Calculated properties

When the (Y_Hf–Li_i) defect complex in m-hafnium(IV) oxide (charge -1, spin 1/2, about C1 symmetry, nucleus: Hf with 7 O at 2.05 to 2.26 Å, 5.62 Å from the atom with the most spin) is calculated with r²SCAN on HSE06 geometries (remark: hardly checked against measurements for such a metal; this charge is never the stable one; the orbital term is left out, and may be large; the isotropic part lacks core polarization), the A_iso(¹⁷⁷Hf) is 15.8 MHz and the ¹⁷⁷Hf anisotropic hyperfine parameter b (A∥ = a + 2b) is -0.44 MHz.